Within r²SCAN with semicore states, a Zn atom (bonded to 4 O at 1.89 to 2.12 Å) in low-density a-InGaZnO4 (ρ = 4.75 g/cm³) (defect-free, quenched sample 1) (remark: such values missed their lab check; a learned potential made the glass) is found to have a ⁶⁷Zn quadrupole coupling constant (C_Q) of 23.7 MHz.

Within HSE06-D3(BJ)//r²SCAN+rVV10, the reaction O-H* + InCp → O-In* + CpH (InCp = (cyclopentadienyl)indium) on OH-terminated amorphous Al2O3 (7.2 OH nm⁻²) (1.11 nm² cell) (remark: not checked against measurements; one patch of a glass that a learned potential made; the slab has a lower form) is found to have an adsorbed-product state energy with respect to the isolated reactants of -0.90 eV, a ΔE_rxn (separated reactants → separated products) of -0.34 eV and an E_des of the gaseous product of 0.56 eV.

N2H4 on Ge(100)-(2×1) with each dimer atom capped by a single H (coverage 0.78 per nm², intact) was studied in rev-vdW-DF2//r²SCAN+rVV10 (remark: not checked against measurements), where its adsorption energy (negative if bound) equals -0.27 eV.

Within DFT-r2SCAN, a Zn atom (bonded to 4 O at 1.94 to 2.02 Å) (the higher in coupling of 2 such) in amorphous 5:1:6 indium-gallium-zinc oxide (defect-free, quenched sample 2) (remark: such values missed their lab check; a learned potential made the glass) is found to have a ⁶⁷Zn quadrupole coupling constant (C_Q) of 30.8 MHz and an EFG asymmetry parameter η of 0.61.